Computed values

compound	system	method	remark	result
amorphous InGaZnO4 of low density (5.24 g/cm³)	O atom (bonded to 3 In and 1 Ga; to 2 In and 1 Ga without the defect; 3.25 Å from the defect) at an O vacancy (charge +2; the missing O was bonded to 1 In, 1 Ga and 1 Zn; nearest metals In at 2.2 Å, Zn at 2.7 Å, Ga at 2.8 Å, Zn at 3.0 Å and Zn at 3.2 Å)	HSE06 on r2SCAN geometries	such values missed their lab check; a learned potential made the glass	quadrupole coupling C_Q of ¹⁷O 1.72 MHz
amorphous multicomponent oxide with In, Ga and Zn cations in a mole ratio of 4:2:3	O atom (bonded to 1 In, 1 Ga and 1 Zn; 3.67 Å from the defect) at interstitial H (charge -1; as a hydroxyl; nearest metals Zn at 2.6 Å, In at 2.6 Å, In at 2.7 Å, Ga at 2.8 Å and Ga at 3.1 Å)	r2SCAN meta-GGA	such values missed their lab check; a learned potential made the glass; it may ionize in a larger cell; metals trap two of the electrons, and in HSE06 such forms are almost never as stable as charge +1	quadrupole coupling C_Q of ¹⁷O 5.50 MHz; field-gradient asymmetry η 0.28
non-crystalline In-Ga oxide of metal composition In:Ga = 1:2	O atom (bonded to 1 In and 2 Ga; 3.55 Å from the defect) at an O vacancy holding two H (charge +2; as one H on metal and a hydroxyl; the missing O was bonded to 4 Ga; nearest metals Ga at 1.8 Å, Ga at 2.0 Å, Ga at 2.2 Å, Ga at 2.2 Å and Ga at 3.3 Å)	LAK on r2SCAN geometries	such values missed their lab check; a learned potential made the glass	quadrupole coupling C_Q of ¹⁷O 4.70 MHz
amorphous multicomponent oxide with In, Ga and Zn cations in a mole ratio of 3:1:1	O atom (bonded to 4 In; 3.39 Å from the defect) at interstitial H (charge +1; as a hydroxyl; nearest metals Zn at 2.4 Å, In at 2.6 Å, Ga at 2.7 Å, In at 3.1 Å and In at 3.1 Å)	LAK on r2SCAN geometries	such values missed their lab check; a learned potential made the glass	quadrupole coupling C_Q of ¹⁷O -1.85 MHz
amorphous multicomponent oxide with In, Ga and Zn cations in a mole ratio of 1:1:4	O atom (bonded to 2 In and 2 Zn; 2.80 Å from the defect) at an O vacancy (charge 0; the missing O was bonded to 1 Ga and 2 Zn; nearest metals Zn at 1.5 Å, Ga at 1.6 Å, Zn at 1.8 Å, Zn at 3.4 Å and In at 3.6 Å)	HSE06 on r2SCAN geometries	such values missed their lab check; a learned potential made the glass	quadrupole coupling C_Q of ¹⁷O 0.99 MHz
amorphous multicomponent oxide with In, Ga and Zn cations in a mole ratio of 2:1:1	O atom (bonded to 3 In and 1 Ga; 3.29 Å from the defect) at an O vacancy holding two H (charge +2; as one H on metal and a hydroxyl; the missing O was bonded to 3 In and 1 Zn; nearest metals Zn at 1.8 Å, In at 2.1 Å, In at 2.4 Å, In at 2.4 Å and Ga at 3.8 Å)	LAK on r2SCAN geometries	such values missed their lab check; a learned potential made the glass	quadrupole coupling C_Q of ¹⁷O -3.30 MHz
amorphous multicomponent oxide with In, Ga and Zn cations in a mole ratio of 1:1:2	O atom (bonded to 1 In, 1 Ga and 1 Zn at 1.83 to 2.03 Å), defect-free, quenched sample 6	LAK on r2SCAN geometries	such values missed their lab check; a learned potential made the glass	quadrupole coupling C_Q of ¹⁷O 4.73 MHz
amorphous multicomponent oxide with In, Ga and Zn cations in a mole ratio of 1:4:1	O atom (bonded to 1 In and 2 Ga; 3.91 Å from the defect) at interstitial H (charge -1; as a hydroxyl; nearest metals Ga at 2.4 Å, Zn at 2.6 Å, In at 2.8 Å, In at 2.9 Å and Ga at 3.2 Å)	LAK on r2SCAN geometries	such values missed their lab check; a learned potential made the glass; metals trap two of the electrons, and in HSE06 such forms are almost never as stable as charge +1; the sign means little, as η is near 1	quadrupole coupling C_Q of ¹⁷O 3.45 MHz
amorphous multicomponent oxide with In, Ga and Zn cations in a mole ratio of 5:1:6	O atom (neighbours Zn at 2.12 Å (which has 4 O), In at 2.13 Å (5 O), In at 2.16 Å (5 O), Zn at 2.17 Å (5 O); 2.27 Å from the defect) at an O vacancy (charge +2; the missing O was bonded to 1 In and 3 Zn; nearest metals Zn at 2.0 Å, In at 2.3 Å, Zn at 2.4 Å, Zn at 2.5 Å and In at 3.6 Å)	r2SCAN meta-GGA	such values missed their lab check; a learned potential made the glass	quadrupole coupling C_Q of ¹⁷O -2.66 MHz; field-gradient asymmetry η 0.48
non-crystalline In-Zn oxide of metal composition In:Zn = 1:1	O atom (bonded to 2 In and 2 Zn; 2.62 Å from the defect) at an O vacancy (charge +2; the missing O was bonded to 2 In and 2 Zn; nearest metals Zn at 2.3 Å, In at 2.5 Å, In at 2.7 Å, Zn at 3.1 Å and Zn at 3.2 Å)	HSE06 on r2SCAN geometries	such values missed their lab check; a learned potential made the glass	quadrupole coupling C_Q of ¹⁷O 3.38 MHz
non-crystalline Ga-Zn oxide of metal composition Ga:Zn = 5:1	O atom (bonded to 3 Ga at 1.80 to 2.09 Å), defect-free, quenched sample 2	HSE06 on r2SCAN geometries	such values missed their lab check; a learned potential made the glass	quadrupole coupling C_Q of ¹⁷O 6.23 MHz
amorphous In-Zn oxide (In:Zn = 1:2)	O atom (bonded to 2 In and 1 Zn; to 2 In and 2 Zn without the defect; 3.53 Å from the defect) at interstitial H (charge -1; as H on metal; nearest metals Zn at 1.6 Å, In at 2.3 Å, In at 2.5 Å, Zn at 2.8 Å and In at 3.1 Å)	HSE06 on r2SCAN geometries	such values missed their lab check; a learned potential made the glass; the structure isn't a minimum in HSE06; usually not the lowest form at this charge; includes a lasting rearrangement of the glass	quadrupole coupling C_Q of ¹⁷O 3.46 MHz
amorphous multicomponent oxide with In, Ga and Zn cations in a mole ratio of 10:1:1	O atom (bonded to 3 In and 1 Zn; 2.82 Å from the defect) at an O vacancy (charge 0; the missing O was bonded to 2 In and 1 Zn; nearest metals In at 1.7 Å, In at 1.9 Å, Zn at 2.1 Å, In at 3.4 Å and In at 3.5 Å)	r2SCAN meta-GGA	such values missed their lab check; a learned potential made the glass; it may ionize in a larger cell	quadrupole coupling C_Q of ¹⁷O 1.71 MHz; field-gradient asymmetry η 0.58
amorphous multicomponent oxide with In, Ga and Zn cations in a mole ratio of 1:3:2	O atom (bonded to 1 In and 2 Ga; 2.88 Å from the defect) at interstitial H (charge -1; as H on metal; nearest metals Zn at 1.9 Å, In at 1.9 Å, Ga at 2.6 Å, In at 2.8 Å and Zn at 2.8 Å)	r2SCAN meta-GGA	such values missed their lab check; a learned potential made the glass; usually not the lowest form at this charge; includes a lasting rearrangement of the glass	quadrupole coupling C_Q of ¹⁷O 4.45 MHz; field-gradient asymmetry η 0.36
amorphous In-Ga-Zn oxide (In:Ga:Zn = 2:1:3)	O atom (bonded to 2 Ga and 1 Zn; to 1 In, 2 Ga and 1 Zn without the defect; 2.49 Å from the defect) at an O vacancy (charge +2; the missing O was bonded to 2 In and 2 Zn; nearest metals Zn at 2.5 Å, Zn at 2.5 Å, In at 2.5 Å, In at 3.0 Å and Zn at 3.1 Å)	HSE06 on r2SCAN geometries	such values missed their lab check; a learned potential made the glass	quadrupole coupling C_Q of ¹⁷O 3.41 MHz
amorphous multicomponent oxide with In, Ga and Zn cations in a mole ratio of 3:1:2	O atom (bonded to 2 In and 1 Zn at 1.96 to 2.34 Å), defect-free, quenched sample 3	r2SCAN with semicore states	such values missed their lab check; a learned potential made the glass; the sign means little, as η is near 1	quadrupole coupling C_Q of ¹⁷O -4.73 MHz